DFT (r2SCAN) predicts that Mg5In2 (Ibam) has a shear modulus of 21 GPa and a Young's modulus of 55 GPa.

DFT (r2SCAN) gives olivine-type Mg$_{2}$SiS$_{4}$ (Pnma) a shear modulus of 33 GPa and a Young's modulus of 85 GPa.

DFT (r2SCAN) predicts that Th$_{4}$Pd$_{15}$Tl (P4/m) has a shear modulus of 58 GPa and a Young's modulus of 153 GPa.

r2SCAN+rVV10 gives Sc$_{3}$InO$_{6}$ (R$\bar{3}$) a shear modulus of 75 GPa and a Young's modulus of 199 GPa.

r2SCAN+D4 gives uzonite (As$_{4}$S$_{5}$) a shear modulus of 8 GPa and a Young's modulus of 19 GPa.

DFT (r2SCAN) predicts that Ta$_{4}$BeGe (P4/mcc) has a shear modulus of 141 GPa and a Young's modulus of 344 GPa.

DFT (r2SCAN) predicts that Hf$_{6}$PtAl$_{2}$ (P$\bar{6}$2m) has a shear modulus of 71 GPa and a Young's modulus of 181 GPa.

DFT (r2SCAN) predicts that Ca$_{5}$InAl$_{5}$ (P$\bar{6}$m2) has a shear modulus of 26 GPa and a Young's modulus of 65 GPa.

r2SCAN+rVV10 gives farringtonite Mg$_{3}$(PO$_{4}$)$_{2}$ (P2$_{1}$/c) a shear modulus of 46 GPa and a Young's modulus of 117 GPa.

DFT (r2SCAN) gives TaZn$_{2}$Al (P4/mmm) a shear modulus of 95 GPa and a Young's modulus of 234 GPa.

DFT (r2SCAN) predicts that Sm2Si2O7 (Fd-3m) has a shear modulus of 130 GPa and a Young's modulus of 329 GPa.

DFT (r2SCAN) predicts that Pt$_{5}$Al$_{3}$ (Pbam) has a shear modulus of 72 GPa and a Young's modulus of 195 GPa.

r2SCAN+rVV10 predicts that ScRe$_{2}$O$_{6}$ (P2$_{1}$/c) has a shear modulus of 120 GPa and a Young's modulus of 310 GPa.

DFT (r2SCAN) predicts that ZrMoO$_{4}$ (P2/c) has a shear modulus of 69 GPa and a Young's modulus of 187 GPa.

r2SCAN+U predicts that IrV3O9 (C2/c) has a shear modulus of 27 GPa and a Young's modulus of 69 GPa.

r2SCAN+rVV10 predicts that Mg$_{4}$Ni$_{5}$Sb$_{4}$ (R3m) has a shear modulus of 52 GPa and a Young's modulus of 134 GPa.

DFT-PBEsol gives Hg$_{4}$CdTeSe$_{4}$ (I$\bar{4}$m2) a shear modulus of 14 GPa and a Young's modulus of 38 GPa.

DFT (r2SCAN) predicts that Dy2Ir2Sn (P4/mbm) has a shear modulus of 39 GPa and a Young's modulus of 106 GPa.

r2SCAN+rVV10 gives Ga$_{4}$AsP$_{3}$ (Amm2) a shear modulus of 55 GPa and a Young's modulus of 136 GPa.

DFT (r2SCAN) gives SrMg$_{2}$Au$_{4}$ (I4/mmm) a shear modulus of 29 GPa and a Young's modulus of 77 GPa.

DFT (r2SCAN) gives TaCo2B3 (Pnma) a shear modulus of 193 GPa and a Young's modulus of 475 GPa.

DFT (r2SCAN) gives NaAg$_{4}$F$_{5}$ (I4/m) a shear modulus of 14 GPa and a Young's modulus of 40 GPa.

r2SCAN+rVV10 predicts that Ag2CdIn2Sn (Fmm2) has a shear modulus of 17 GPa and a Young's modulus of 47 GPa.

r2SCAN+rVV10 gives Cs$_{2}$Sn$_{2}$O$_{3}$ (Pnma) a shear modulus of 11 GPa and a Young's modulus of 27 GPa.

DFT (r2SCAN) gives Ag9Si2O8(NO3) (P1) a shear modulus of 14 GPa and a Young's modulus of 39 GPa.

DFT (r2SCAN) predicts that Rh2ZnGa (P4/mmm) has a shear modulus of 95 GPa and a Young's modulus of 246 GPa.

DFT (r2SCAN) predicts that M-type GdTaO4 (C2/c) has a shear modulus of 73 GPa and a Young's modulus of 190 GPa.

DFT (r2SCAN) predicts that Sr2Pd3Sb2As (Immm) has a shear modulus of 29 GPa and a Young's modulus of 78 GPa.

DFT (r2SCAN) gives Hf$_{5}$Zr$_{3}$N$_{2}$ (C2/m) a shear modulus of 77 GPa and a Young's modulus of 195 GPa.

DFT-PBEsol gives Nb$_{3}$AlC$_{2}$ (P6$_{3}$/mmc) a shear modulus of 148 GPa and a Young's modulus of 361 GPa.

DFT (r2SCAN) gives NdCo₂B₂ (neodymium cobalt boride) (I4/mmm) a shear modulus of 99 GPa and a Young's modulus of 243 GPa.

r2SCAN+U predicts that MnB$_{2}$O$_{4}$ (Pbcn) has a shear modulus of 31 GPa and a Young's modulus of 83 GPa.